Within DD-PBE0 on HSE06 geometries, a C interstitial (C_i) in 2H-AlN (charge +1, spin 1/2, about Cs symmetry, nucleus: Al with 4 N at 1.86 to 1.90 Å, 4.46 Å from the atom with the most spin, mean of 2 alike) (remark: the isotropic part lacks core polarization) is found to have an a_iso(²⁷Al) of 6.35 MHz and a ²⁷Al anisotropic hyperfine constant b (A∥ = a + 2b) of 0.53 MHz.
C on the Al site (CAl) in alpha-Al2O3 [R-3c, No. 167] (charge 0, spin 1/2, about C3 symmetry, nucleus: Al with 6 O at 1.83 to 2.12 Å, 3.17 Å from the atom with the most spin, mean of 3 alike) was studied in r²SCAN on HSE06 geometries (remark: the isotropic part lacks core polarization), where its a_iso(²⁷Al) equals 14.7 MHz and its ²⁷Al anisotropic hyperfine constant b (A∥ = a + 2b) equals 1.47 MHz.
Within PBEsol on HSE06 geometries, the complex formed by substitutional Al and substitutional N (AlSi–NSi) in c-Si (charge -1, spin 1/2, about Cs symmetry, nucleus: Al with 1 N at 1.95 Å and 3 Si at 2.45 to 2.50 Å, part of the defect, 3.67 Å from the atom with the most spin) (remark: the isotropic part lacks core polarization) is found to have an a_iso(²⁷Al) of -3.31 MHz and a ²⁷Al anisotropic hyperfine constant b (A∥ = a + 2b) of 0.95 MHz.
Within PBEsol on HSE06 geometries, Al on the Zr site (AlZr) in monoclinic ZrO2 (charge +1, spin 1, about C1 symmetry, nucleus: Al with 6 O at 1.85 to 2.10 Å, part of the defect, 2.1 Å from the atom with the most spin) (remark: a lower, rearranged state exists; the isotropic part lacks core polarization) is found to have an a_iso(²⁷Al) of -7.29 MHz and a ²⁷Al anisotropic hyperfine constant b (A∥ = a + 2b) of 0.25 MHz.
Within r²SCAN on HSE06 geometries, the complex formed by Al on the Zn site and an In vacancy (AlZn–VIn) in Ga1 In1 O4 Zn1 [P2/m, No. 10] (Ga and Zn ordered in rows, charge -1, spin 1/2, on the In site with 6 O at a mean 2.19 Å, about Cs symmetry, nucleus: Al with 4 O at 1.75 to 1.84 Å, part of the defect, 5.74 Å from the atom with the most spin) (remark: the isotropic part lacks core polarization) is found to have an a_iso(²⁷Al) of -0.02 MHz and a ²⁷Al anisotropic hyperfine constant b (A∥ = a + 2b) of 0.09 MHz.
The complex formed by Al on the Si site and a H interstitial (Al_Si–H_i) in N2 O1 Si2 [Cmc21, No. 36] (charge -1, spin 1/2, about C1 symmetry, nucleus: Al with 1 O at 1.71 Å and 3 N at 1.83 to 1.84 Å, part of the defect, 3.29 Å from the atom with the most spin) was studied in HSE (remark: this charge is never the stable one; the isotropic part lacks core polarization), where its a_iso(²⁷Al) equals -1.25 MHz and its ²⁷Al anisotropic hyperfine constant b (A∥ = a + 2b) equals 0.47 MHz.
Al on Si's site in 4H-SiC [P63mc] (4H polytype, charge 0, spin 1/2, on the hexagonal site of Si, about C1 symmetry, nucleus: Al with 4 C at 1.97 to 2.01 Å, part of the defect, 2.01 Å from the atom with the most spin) was studied in PBEsol on HSE06 geometries (remark: the cell is far too small for this state; sensitive to the k-mesh; rough, as it's sensitive to the k-mesh; the isotropic part lacks core polarization), where its a_iso(²⁷Al) equals -5.89 MHz and its ²⁷Al anisotropic hyperfine constant b (A∥ = a + 2b) equals 2.78 MHz.
Al on Ga's site next to a vacancy of Ga in wurtzite GaN [P63mc] (charge -1, spin 1, about C1 symmetry, nucleus: Al with 4 N at 1.80 to 1.92 Å, part of the defect, 3.87 Å from the atom with the most spin) was studied in DD-PBE0 on HSE06 geometries (remark: the isotropic part lacks core polarization), where its a_iso(²⁷Al) equals -1.95 MHz and its ²⁷Al anisotropic hyperfine constant b (A∥ = a + 2b) equals 0.20 MHz.